Simulation summary

We ran DFT-PBEsol on La2MgZnN [P4/mmm] (at 1.5 GPa) and found that its volume is 21 Å³/atom.

When K2BaTa2O7 [I4/mmm] (at 16 GPa) is calculated with AM05, the computed band gap is 2.1 eV.

We ran DFT-r2SCAN on tetragonal BrO<sub>4</sub>Sb<sub>2</sub>Tl [P4/mmm] and found that its onset of strong absorption (10 per μm) is 2.388 eV, its reflectance at 589 nm is 24.43 %, its refractive index at 589 nm is 2.954, its extinction coefficient at 589 nm is 0.042, its refractive index at 193 nm is 1.894 and its extinction coefficient at 193 nm is 2.173.

We ran DFT-PBEsol on tetragonal Ir<sub>2</sub>PtZr [P4/mmm] and found that its lowest optical phonon at the zone centre (negative if imaginary) is 132.7 cm⁻¹, its resistivity from phonons at 300 K (in the basal plane) is 7.786 μΩ cm, its resistivity from phonons at 300 K (along c) is 8.610 μΩ cm, its electron-phonon coupling constant λ is 0.228 and its electrons' mean free path at 300 K is 15.54 nm.

When tetragonal IrPt<sub>3</sub> [P4/mmm] is calculated with SCAN+rVV10 (remark: doubtful), the mean Fermi velocity is 3.778 10⁵ m/s.

When LaIrZn [P-6m2] is calculated with DFT-PBEsol, the density of states within about 0.2 eV of the Fermi level is 0.462 states/eV per atom and the mean Fermi velocity is 4.219 10⁵ m/s.

When Ra3Sr3S2O4 [P-1] is calculated with SCAN+rVV10, the electron effective mass is 0.53 m_e.

We ran HSE06+D3 on AuS2I [C2221] and found that its density is 5.439 g/cm³, its mean distance to the nearest neighbour is 2.238 Å, its lattice constant a is 8.595 Å, its lattice constant b is 12.41 Å, its lattice constant c is 4.442 Å and its mean distance from the I site to its 2 nearest neighbours is 2.742 Å.

When orthorhombic CaCdHf<sub>2</sub>O<sub>6</sub> [Imm2] is calculated with r2SCAN+D3(BJ)-ATM, the computed smallest direct gap is 3.450 eV.

We ran SevenNet-0+D3(BJ) (machine-learned potential) on Rb2TeO4 [I-42m] and found that its bulk modulus is 18 GPa.

We ran DFT-HSE06 on Mg3SnTe4 [R-3m] and found that its computed smallest direct gap is 1.603 eV.

We ran PBEsol+DMFT on HfZrMoTe6 [P3m1] and found that its largest lasting moment of a d shell in the paramagnet is 0.744 μB, its largest instantaneous moment of a d shell is 2.038 μB and its mass enhancement of the quasiparticles is 1.301.

We ran DFT-r2SCAN on hexagonal GeLa<sub>2</sub>Ni<sub>2</sub>Si [P-6m2] and found that its density of states within about 0.2 eV of the Fermi level is 0.956 states/eV per atom, its shear modulus (Hill average) is 30.33 GPa, its Young's modulus (Hill average) is 82.11 GPa, its elastic constant C11 is 141.0 GPa, its elastic constant C12 is 92.60 GPa and its elastic constant C13 is 62.12 GPa.

When orthorhombic Ni<sub>6</sub>TaV [Cmmm] (uniaxially strained by +1% along [100]) is calculated with HISS, the density of states within about 0.2 eV of the Fermi level is 0.294 states/eV per atom, the energy relative to the unstrained cell is 0.963 meV/atom and the uniaxial stress, positive in tension is 3.056 GPa.

When rhombohedral As<sub>4</sub>Ga<sub>4</sub>InP [R3m] (at 3 GPa) is calculated with DFT-r2SCAN (remark: without LO-TO splitting), the highest zone-center phonon is 377 cm-1.

When trigonal BaO<sub>8</sub>P<sub>2</sub>Ti [P-3m1] is calculated with DFT-PBEsol, the static dielectric constant is 17.

When trigonal O<sub>6</sub>SSnSr [P312] is calculated with DFT-r2SCAN (remark: without LO-TO splitting), the highest zone-center phonon is 748 cm-1.

We ran DFT-PBEsol on trigonal CaO<sub>6</sub>SeSi [P312] and found that its shear modulus (Hill average) is 74.57 GPa, its Young's modulus (Hill average) is 188.6 GPa, its elastic constant C11 is 329.9 GPa, its elastic constant C12 is 117.7 GPa and its elastic constant C13 is 58.09 GPa.

We ran DFT-PBEsol on tetragonal niobium trialuminide (NbAl<sub>3</sub>) [P4/mmm] and found that its volume is 16 Å³/atom.

When tetragonal HfPtRh<sub>2</sub> [P4/mmm] (at the lattice parameters of HfRh<sub>2</sub>Ni) is calculated with PBEsol+SOC, the computed band gap is 0.0 eV.

We ran DFT-r2SCAN on GaAl2BN4 [I-42m] (at 3 GPa) and found that its lattice constant a is 4.228 Å, its lattice constant c is 8.270 Å, its density is 4.280 g/cm³, its mean distance to the nearest neighbour is 1.719 Å, its shortest distance from B to its first shell of neighbours is 1.611 Å and its longest distance from B to its first shell of neighbours is 1.611 Å.

We ran DFT-HSE06 on monoclinic BaO<sub>18</sub>Pb<sub>2</sub>V<sub>6</sub> [C2] and found that its highest zone-centre vibration of the computed cell is 1022 cm⁻¹.

When rhombohedral Cd<sub>7</sub>S<sub>5</sub>Te<sub>2</sub> [R3m] is calculated with Stillinger-Weber (force field), the bulk modulus is 55 GPa.

We ran DFT-r2SCAN on Mg6SSe2Te3 [Pm] (+2.4% biaxial strain in the (100) plane) and found that its energy relative to the unstrained cell is 6.897 meV/atom and its mean in-plane stress, positive in tension is 1.575 GPa.